According to r²SCAN, an In atom (bonded to 5 O; 3.32 Å from the defect) at interstitial H (charge -1; as H on metal; nearest metals Zn at 1.7 Å, Zn at 1.8 Å, Ga at 3.1 Å, Zn at 3.1 Å and Ga at 3.2 Å) in amorphous multicomponent oxide with In, Ga and Zn cations in a mole ratio of 3:2:1 (remark: such values missed their lab check, which had only other elements; a learned potential made the glass; usually not the lowest form at this charge) has a quadrupole coupling C_Q of ¹¹⁵In of 170 MHz and a field-gradient asymmetry η of 0.86. At the HSE06 on r²SCAN geometries level, an In atom (bonded to 5 O; 3.64 Å from the defect) at an O vacancy (charge 0; the missing O was bonded to 2 Ga; nearest metals Ga at 1.7 Å, Ga at 1.7 Å, Zn at 2.7 Å, Ga at 2.9 Å and Zn at 3.1 Å) in amorphous multicomponent oxide with In, Ga and Zn cations in a mole ratio of 1:4:1 (remark: such values missed their lab check, which had only other elements; a learned potential made the glass) shows a quadrupole coupling C_Q of ¹¹⁵In of 132 MHz. At the LAK on r²SCAN geometries level, an In atom (bonded to 6 O; 2.58 Å from the defect) at an O vacancy holding one H (charge -1; as H on metal; the missing O was bonded to 1 In and 2 Ga; nearest metals Ga at 1.6 Å, In at 1.7 Å, Ga at 2.1 Å, In at 3.5 Å and In at 3.6 Å) in amorphous In-Ga-Zn oxide (In:Ga:Zn = 4:1:1) (remark: such values missed their lab check, which had only other elements; a learned potential made the glass; it may ionize in a larger cell; metals trap two of the electrons, and in HSE06 such forms are almost never as stable as charge +1) shows a quadrupole coupling C_Q of ¹¹⁵In of -162 MHz. According to r²SCAN, an In atom (bonded to 5 O; to 6 O without the defect; 2.20 Å from the defect) at an O vacancy (charge 0; the missing O was bonded to 3 In and 1 Zn; nearest metals In at 1.7 Å, In at 2.2 Å, Zn at 2.3 Å, In at 2.7 Å and Zn at 3.4 Å) in In-Zn-O in the amorphous phase (In:Zn at. ratio 2:1) (remark: such values missed their lab check, which had only other elements; a learned potential made the glass; it may ionize in a larger cell) has a quadrupole coupling C_Q of ¹¹⁵In of 171 MHz and a field-gradient asymmetry η of 0.62. At the HSE06 on r²SCAN geometries level, an In atom (bonded to 6 O; 3.44 Å from the defect) at an O vacancy holding one H (charge +1; as H on metal; the missing O was bonded to 4 In; nearest metals In at 2.0 Å, In at 2.2 Å, In at 2.3 Å, In at 2.6 Å and In at 3.6 Å) in In-Ga-O in the amorphous phase (In:Ga at. ratio 2:1) (remark: such values missed their lab check, which had only other elements; a learned potential made the glass) shows a quadrupole coupling C_Q of ¹¹⁵In of -193 MHz. At the LAK on r²SCAN geometries level, an In atom (bonded to 5 O; to 6 O without the defect; 2.62 Å from the defect) at an O vacancy with one H 2.6 Å away (charge -1; as H on metal; the missing O was bonded to 4 In; the metals nearest to the vacant site are In at 1.8 Å, In at 2.1 Å, In at 2.3 Å, In at 3.0 Å and In at 3.9 Å) in amorphous In2O3 (a-In2O3) (remark: such values missed their lab check, which had only other elements; a learned potential made the glass; it may ionize in a larger cell; metals trap two of the electrons, and in HSE06 such forms are almost never as stable as charge +1) shows a quadrupole coupling C_Q of ¹¹⁵In of 288 MHz. According to LAK on r²SCAN geometries, an In atom (bonded to 6 O; 3.85 Å from the defect) at an O vacancy holding one H (charge -1; as H on metal; the missing O was bonded to 1 In and 3 Zn; nearest metals Zn at 1.9 Å, Zn at 2.1 Å, Zn at 2.1 Å, In at 2.2 Å and Zn at 3.1 Å) in amorphous In-Zn oxide (In:Zn = 1:3) (remark: such values missed their lab check, which had only other elements; a learned potential made the glass; it may ionize in a larger cell; metals trap two of the electrons, and in HSE06 such forms are almost never as stable as charge +1) has a quadrupole coupling C_Q of ¹¹⁵In of -211 MHz. At the LAK on r²SCAN geometries level, an In atom (bonded to 4 O and 1 H; to 5 O without the defect; 1.75 Å from the defect) at interstitial H (charge -1; as H on metal; nearest metals Zn at 1.7 Å, In at 1.8 Å, In at 2.8 Å, In at 2.8 Å and Ga at 3.4 Å) in amorphous multicomponent oxide with In, Ga and Zn cations in a mole ratio of 3:1:2 (remark: such values missed their lab check, which had only other elements; a learned potential made the glass; usually not the lowest form at this charge) shows a quadrupole coupling C_Q of ¹¹⁵In of -291 MHz. At the r²SCAN level, an In atom (bonded to 6 O at 2.10 to 2.47 Å) in amorphous multicomponent oxide with In, Ga and Zn cations in a mole ratio of 1:1:2 (quenched sample no. 7, free of defects) (remark: such values missed their lab check, which had only other elements; a learned potential made the glass) shows a quadrupole coupling C_Q of ¹¹⁵In of 248 MHz and a field-gradient asymmetry η of 0.36. According to LAK on r²SCAN geometries, an In atom (bonded to 6 O; to 7 O without the defect; 3.42 Å from the defect) at an O vacancy holding one H (charge +1; as H on metal; the missing O was bonded to 3 In and 1 Zn; nearest metals In at 1.8 Å, In at 2.0 Å, Zn at 2.2 Å, In at 2.4 Å and In at 3.4 Å) in In-Zn-O in the amorphous phase (In:Zn at. ratio 5:1) (remark: such values missed their lab check, which had only other elements; a learned potential made the glass; includes a lasting rearrangement of the glass) has a quadrupole coupling C_Q of ¹¹⁵In of -142 MHz. At the HSE06 on r²SCAN geometries level, an In atom (bonded to 5 O at 2.12 to 2.19 Å) in In-Zn-O in the amorphous phase (In:Zn at. ratio 1:1) (quenched sample no. 7, free of defects) (remark: such values missed their lab check, which had only other elements; a learned potential made the glass) shows a quadrupole coupling C_Q of ¹¹⁵In of 184 MHz. At the HSE06 on r²SCAN geometries level, an In atom (with a share of the trapped electrons; neighbours O at 2.14, 2.20 and 2.27 Å; nearest metal In at 2.84 Å; 3.62 Å from the defect) at interstitial H (charge -1; as a hydroxyl; nearest metals Zn at 2.5 Å, In at 2.7 Å, In at 2.8 Å, In at 3.0 Å and Zn at 3.1 Å) in amorphous multicomponent oxide with In, Ga and Zn cations in a mole ratio of 2:1:2 (remark: such values missed their lab check, which had only other elements; a learned potential made the glass; metals trap two of the electrons, and in HSE06 such forms are almost never as stable as charge +1; includes a lasting rearrangement of the glass) shows a quadrupole coupling C_Q of ¹¹⁵In of -326 MHz and a field-gradient asymmetry η of 0.65. According to LAK on r²SCAN geometries, an In atom (bonded to 6 O; to 5 O without the defect; 3.94 Å from the defect) at an O vacancy with one H 2.6 Å away (charge -1; as H on metal; the missing O was bonded to 1 In, 1 Ga and 2 Zn; the metals nearest to the vacant site are Ga at 1.6 Å, In at 1.7 Å, Zn at 2.2 Å, Zn at 2.3 Å and Zn at 3.6 Å) in amorphous multicomponent oxide with In, Ga and Zn cations in a mole ratio of 2:1:1 (remark: such values missed their lab check, which had only other elements; a learned potential made the glass; metals trap two of the electrons, and in HSE06 such forms are almost never as stable as charge +1) has a quadrupole coupling C_Q of ¹¹⁵In of -278 MHz. At the LAK on r²SCAN geometries level, an In atom (bonded to 6 O; 3.43 Å from the defect) at interstitial H (charge -1; as a hydroxyl; nearest metals Ga at 2.5 Å, In at 2.7 Å, Ga at 2.8 Å, Ga at 3.0 Å and In at 3.1 Å) in In-Ga-O in the amorphous phase (In:Ga at. ratio 1:2) (remark: such values missed their lab check, which had only other elements; a learned potential made the glass; metals trap two of the electrons, and in HSE06 such forms are almost never as stable as charge +1) shows a quadrupole coupling C_Q of ¹¹⁵In of 288 MHz. According to HSE06 on r²SCAN geometries, an In atom (with a share of the trapped electrons; neighbours O at 2.14, 2.26, 2.28, 2.34 and 2.39 Å; nearest metal In at 2.86 Å; 2.01 Å from the defect) at an O vacancy holding one H (charge -1; as H on metal; the missing O was bonded to 3 In and 1 Zn; nearest metals In at 2.0 Å, In at 2.0 Å, Zn at 2.3 Å, In at 2.5 Å and In at 3.7 Å) in amorphous multicomponent oxide with In, Ga and Zn cations in a mole ratio of 5:1:3 (remark: such values missed their lab check, which had only other elements; a learned potential made the glass; it may ionize in a larger cell; metals trap two of the electrons, and in HSE06 such forms are almost never as stable as charge +1) has a quadrupole coupling C_Q of ¹¹⁵In of -252 MHz and a field-gradient asymmetry η of 0.36. At the r²SCAN level, an In atom (bonded to 5 O; to 6 O without the defect; 3.86 Å from the defect) at an O vacancy holding one H (charge -1; as H on metal; the missing O was bonded to 1 In and 2 Zn; nearest metals Zn at 1.6 Å, Zn at 1.8 Å, In at 1.8 Å, Zn at 2.8 Å and In at 2.9 Å) in amorphous multicomponent oxide with In, Ga and Zn cations in a mole ratio of 1:1:4 (remark: such values missed their lab check, which had only other elements; a learned potential made the glass; metals trap two of the electrons, and in HSE06 such forms are almost never as stable as charge +1) shows a quadrupole coupling C_Q of ¹¹⁵In of 168 MHz and a field-gradient asymmetry η of 0.58. According to r²SCAN, an In atom (neighbours O at 2.10, 2.13, 2.17 and 2.20 Å; H at 1.87 Å; nearest metal Ga at 3.24 Å; 1.86 Å from the defect) at an O vacancy holding one H (charge +1; as H on metal; the missing O was bonded to 3 In and 1 Zn; nearest metals In at 2.2 Å, In at 2.5 Å, Zn at 2.5 Å, In at 2.5 Å and In at 3.0 Å) in amorphous In-Ga-Zn oxide (In:Ga:Zn = 1:3:6) (remark: such values missed their lab check, which had only other elements; a learned potential made the glass) has a quadrupole coupling C_Q of ¹¹⁵In of 175 MHz and a field-gradient asymmetry η of 0.80. At the LAK on r²SCAN geometries level, an In atom (bonded to 5 O; to 6 O without the defect; 2.58 Å from the defect) at an O vacancy (charge 0; the missing O was bonded to 3 In and 1 Zn; nearest metals In at 1.7 Å, Zn at 1.9 Å, In at 2.5 Å, In at 2.6 Å and In at 3.2 Å) in amorphous multicomponent oxide with In, Ga and Zn cations in a mole ratio of 2:1:3 (remark: such values missed their lab check, which had only other elements; a learned potential made the glass; includes a lasting rearrangement of the glass) shows a quadrupole coupling C_Q of ¹¹⁵In of -170 MHz. At the LAK on r²SCAN geometries level, an In atom (neighbours O at 2.08, 2.16, 2.21, 2.25 and 2.33 Å; nearest metal Zn at 2.99 Å; 2.83 Å from the defect) at interstitial H (charge +1; as a hydroxyl; nearest metals Ga at 2.5 Å, Zn at 2.5 Å, Zn at 2.6 Å, In at 2.8 Å and Ga at 3.0 Å) in amorphous In-Ga-Zn oxide (In:Ga:Zn = 1:2:1) (remark: such values missed their lab check, which had only other elements; a learned potential made the glass) shows a quadrupole coupling C_Q of ¹¹⁵In of -229 MHz and a field-gradient asymmetry η of 0.19. At the HSE06 on r²SCAN geometries level, an In atom (bonded to 6 O at 2.09 to 2.52 Å) in amorphous multicomponent oxide with In, Ga and Zn cations in a mole ratio of 5:1:6 (quenched sample no. 6, free of defects) (remark: such values missed their lab check, which had only other elements; a learned potential made the glass) shows a quadrupole coupling C_Q of ¹¹⁵In of 253 MHz. At the HSE06 on r²SCAN geometries level, an In atom (bonded to 5 O; 3.35 Å from the defect) at an O vacancy with one H 3.7 Å away (charge -1; as H on metal; the missing O was bonded to 1 In and 2 Ga; the metals nearest to the vacant site are In at 1.5 Å, In at 2.0 Å, In at 2.4 Å, In at 3.3 Å and Ga at 3.3 Å) in In-Ga-O in the amorphous phase (In:Ga at. ratio 1:1) (remark: such values missed their lab check, which had only other elements; a learned potential made the glass; it may ionize in a larger cell; metals trap two of the electrons, and in HSE06 such forms are almost never as stable as charge +1) shows a quadrupole coupling C_Q of ¹¹⁵In of -103 MHz. At the LAK on r²SCAN geometries level, an In atom (with a share of the trapped electrons; neighbours O at 2.11, 2.13 and 2.13 Å; nearest metal Ga at 2.63 Å; 1.46 Å from the defect) at an O vacancy (charge 0; the missing O was bonded to 2 In and 1 Ga; nearest metals In at 1.5 Å, Ga at 1.7 Å, Zn at 2.5 Å, In at 2.7 Å and Ga at 3.0 Å) in amorphous InGaZnO4 with a low mass density of 4.75 g cm⁻³ (remark: such values missed their lab check, which had only other elements; a learned potential made the glass; includes a lasting rearrangement of the glass) shows a quadrupole coupling C_Q of ¹¹⁵In of -271 MHz and a field-gradient asymmetry η of 0.74. According to HSE06 on r²SCAN geometries, an In atom (bonded to 5 O; to 6 O without the defect; 2.54 Å from the defect) at an O vacancy holding one H (charge -1; as H on metal; the missing O was bonded to 1 In, 2 Ga and 1 Zn; nearest metals Zn at 1.6 Å, Ga at 2.0 Å, Ga at 2.1 Å, In at 2.5 Å and Ga at 2.9 Å) in amorphous multicomponent oxide with In, Ga and Zn cations in a mole ratio of 2:3:1 (remark: such values missed their lab check, which had only other elements; a learned potential made the glass; it may ionize in a larger cell; metals trap two of the electrons, and in HSE06 such forms are almost never as stable as charge +1) has a quadrupole coupling C_Q of ¹¹⁵In of 126 MHz. According to r²SCAN, an In atom (bonded to 6 O at 2.11 to 2.34 Å) in amorphous multicomponent oxide with In, Ga and Zn cations in a mole ratio of 10:1:1 (quenched sample no. 7, free of defects) (remark: such values missed their lab check, which had only other elements; a learned potential made the glass) has a quadrupole coupling C_Q of ¹¹⁵In of 228 MHz and a field-gradient asymmetry η of 0.70. According to HSE06 on r²SCAN geometries, an In atom (bonded to 6 O at 2.11 to 2.39 Å) in amorphous multicomponent oxide with In, Ga and Zn cations in a mole ratio of 1:3:2 (quenched sample no. 8, free of defects) (remark: such values missed their lab check, which had only other elements; a learned potential made the glass; the sign means little, as η is near 1) has a quadrupole coupling C_Q of ¹¹⁵In of 266 MHz. At the HSE06 on r²SCAN geometries level, an In atom (bonded to 5 O at 2.03 to 2.35 Å) (the higher in coupling of 2 such) in amorphous multicomponent oxide with In, Ga and Zn cations in a mole ratio of 3:1:1 (quenched sample no. 7, free of defects) (remark: such values missed their lab check, which had only other elements; a learned potential made the glass) shows a quadrupole coupling C_Q of ¹¹⁵In of 290 MHz. According to LAK on r²SCAN geometries, an In atom (bonded to 5 O and 1 H; to 6 O without the defect; 2.21 Å from the defect) at an O vacancy holding one H (charge +1; as H on metal; the missing O was bonded to 2 In and 2 Zn; nearest metals Zn at 1.9 Å, In at 2.2 Å, In at 2.4 Å, Zn at 2.7 Å and Zn at 3.6 Å) in amorphous In-Zn oxide (In:Zn = 1:5) (remark: such values missed their lab check, which had only other elements; a learned potential made the glass) has a quadrupole coupling C_Q of ¹¹⁵In of -295 MHz. According to r²SCAN, an In atom (bonded to 6 O; 3.77 Å from the defect) at an O vacancy with one H 2.3 Å away (charge -1; as H on metal; the missing O was bonded to 3 In; the metals nearest to the vacant site are In at 1.3 Å, In at 2.0 Å, In at 2.5 Å, In at 3.7 Å and In at 3.8 Å) in amorphous In-Ga oxide (In:Ga = 3:1) (remark: such values missed their lab check, which had only other elements; a learned potential made the glass; the structure isn't a minimum in HSE06; it may ionize in a larger cell; metals trap two of the electrons, and in HSE06 such forms are almost never as stable as charge +1) has a quadrupole coupling C_Q of ¹¹⁵In of -253 MHz and a field-gradient asymmetry η of 0.47.